clean Cu(100) single-crystal surface, ordered monolayer of the alkyne C20H38 (R-C≡CH → RCC* + ½ H2, R = octadecyl) | r2SCAN+rVV10 on rev-vdW-DF2 geometries (remark: this kind of calculation missed its lab check) | surface coverage that minimizes the energy per molecule (out of 3.94, 4.51 and 5.26): 3.94 molecules/nm²